Within HSEsol, Ag<sub>8</sub>AtIn<sub>8</sub>S<sub>7</sub>SbTe<sub>7</sub> (P1) is found to have an E<sub>f</sub> of -0.38 eV atom⁻¹.
CsPrO2 (P63/mmc) was studied in DFT-r2SCAN, where its E<sub>f</sub> equals -2.71 eV atom⁻¹.
Within DFT-r2SCAN, TaPt8Cu3 (C2/m) is found to have an E<sub>f</sub> of -0.35 eV atom⁻¹.
Within DFT-r2SCAN, Pt<sub>5</sub>Sn<sub>5</sub>Ta<sub>4</sub> (I-4) is found to have an E<sub>f</sub> of -0.57 eV atom⁻¹.